Task: estimate the HSE06 result for a N self-interstitial next to B at the Ga position (N_i–B_Ga) in GaN (charge +2, spin 1/2, about Cs symmetry, nucleus: N with 1 N at 1.39 Å and 2 Ga at 2.00 to 2.01 Å, 1.39 Å from the atom with the most spin, mean of 2 alike).
Answer: net p spin on the atom (in its PAW sphere) 0.070 electrons

Task: estimate the HSE06 result for As on Si's site next to B on Si's site in alpha-quartz SiO2 (P3221) (charge +1, spin 1/2, about C1 symmetry, nucleus: O with 2 Si at 1.61 to 1.63 Å, 4.72 Å from the atom with the most spin) (remark: HSE06, which gave the structure, may spread the hole too far).
Answer: net p spin on the atom (in its PAW sphere) 0.009 electrons

Q: What does HSE06 give for an interstitial H atom next to an interstitial H atom (H_i–H_i) in sapphire (Al2O3) (charge -1, spin 1/2, about C1 symmetry, nucleus: O with 4 Al at 1.86 to 1.99 Å and 1 H at 2.02 Å, 2.02 Å from the atom with the most spin) (remark: this charge is never the stable one)?
A: The net p spin on the atom (in its PAW sphere) is 0.042 electrons.

Task: estimate the HSE06 result for a vacancy on the Ti sublattice next to a vacancy on the O sublattice (V_Ti–V_O) in rutile TiO2 (P4_2/mnm) (charge -1, spin 1/2, about C1 symmetry, nucleus: Ti with 6 O at 1.88 to 2.01 Å, 2.01 Å from the atom with the most spin) (remark: this charge is never the stable one).
Answer: net p spin on the atom (in its PAW sphere) -0.003 electrons and net d spin on the atom (in its PAW sphere) -0.029 electrons

Task: estimate the HSE06 result for a vacancy on the N sublattice next to B at the Si position (V_N–B_Si) in β-Si3N4 (charge +1, spin 1/2, on the N site with 3 Si at a mean 1.73 Å, about Cs symmetry, nucleus: N with 3 Si at 1.70 to 1.75 Å, 1.7 Å from the atom with the most spin, mean of 2 alike) (remark: this charge is never the stable one).
Answer: net p spin on the atom (in its PAW sphere) 0.023 electrons

Task: estimate the HSE06 result for Cu at the Ga position (Cu_Ga) in beta-Ga2O3 (C2/m) (charge 0, spin 1, on the Ga site with 6 O at a mean 2.00 Å, about Cs symmetry, nucleus: O with 3 Ga at 1.87 to 2.07 Å and 1 Cu at 2.05 Å, 2.05 Å from the atom with the most spin, mean of 2 alike).
Answer: net p spin on the atom (in its PAW sphere) 0.106 electrons

Q: What does HSE06 give for Sc at the Hf position (Sc_Hf) in monoclinic HfO2 (P2_1/c) (charge 0, spin 1/2, about C1 symmetry, nucleus: O with 2 Hf at 2.14 to 2.23 Å and 1 Sc at 2.19 Å, with the most spin) (remark: a lower, rearranged state exists)?
A: The net p spin on the atom (in its PAW sphere) is 0.657 electrons.

Q: What does HSE06 give for a vacancy on the Ga sublattice (V_Ga) in InGaZnO4 (P2/m) (Ga and Zn ordered in rows, charge 0, spin 1/2, about C1 symmetry, nucleus: O with 1 O at 1.32 Å and 2 Zn at 2.11 to 2.15 Å, 1.32 Å from the atom with the most spin) (remark: the state is in doubt)?
A: The net p spin on the atom (in its PAW sphere) is 0.336 electrons.

Q: What does HSE06 give for interstitial F next to interstitial F in bixbyite In2O3 (Ia-3) (charge -1, spin 1/2, about C1 symmetry, nucleus: O with 4 In at 2.13 to 2.20 Å, 2.67 Å from the atom with the most spin)?
A: The net p spin on the atom (in its PAW sphere) is 0.043 electrons.

Task: estimate the HSE06 result for Ti on Zr's site in monoclinic ZrO2 (P21/c) (charge +2, spin 1, about C1 symmetry, nucleus: O with 1 Ti at 2.11 Å and 2 Zr at 2.27 to 2.33 Å, with the most spin) (remark: a lower, rearranged state exists).
Answer: net p spin on the atom (in its PAW sphere) 0.681 electrons

Q: What does HSE06 give for Ge on Hf's site in HfZrO4 (Pc) (polar orthorhombic phase, Hf and Zr in alternate (001) planes, charge -1, spin 1/2, about C1 symmetry, nucleus: O with 1 Ge at 1.85 Å and 2 Zr at 2.06 to 2.21 Å, 1.85 Å from the atom with the most spin) (remark: this charge is never the stable one)?
A: The net p spin on the atom (in its PAW sphere) is 0.035 electrons.